First-principles data

* cubic Ti6PtIn [Pm-3], neutral C_i defect, 32-atom cell: DFT (r2SCAN) maximum atomic displacement in the host lattice 0.431 Å
* Mo2V2Se7Te [Cm], neutral V interstitial, 24-atom cell: rVV10 (remark: doubtful: the cells may differ in a second way, such as a distortion that only some of them made, so their differences needn't come from the stated change) maximum atomic displacement in the host lattice 1.022 Å
* La2AgGa2 [C2/m], neutral B interstitial, 30-atom cell: DFT (PBEsol) maximum atomic displacement in the host lattice 0.339 Å
* MnFePt2Ni12 [P4/mmm], neutral H interstitial, 32-atom cell: DFT (PBEsol) maximum atomic displacement in the host lattice 0.079 Å